r2SCAN+rVV10 predicts that Sn adatom on free-standing 1L 1H-MoS2 with one top-face S atom exchanged for O (where it lands from above) (remark: this method missed its lab check) has a z coordinate relative to the sheet's mid-plane of 3.30 Å.
RPBE//r2SCAN+rVV10 gives the reaction ZnCl2(NH3)* + 2 H* (on O) → Zn vacancy holding 2 H + ZnCl2(NH3)(g) at a top Zn atom (originally bonded to 3 O) on bare wurtzite ZnO(10-10) (1.34 nm² cell) (remark: not checked against measurements; a state may be metastable) an E_des of the etch product of 1.79 eV.